We ran r2SCAN on FeN (P42/mmc) and found that its calculated least direct gap is 0.22 eV.

When CdCo3S4 (P3m1) is calculated with HSE06, the calculated least direct gap is 2.73 eV.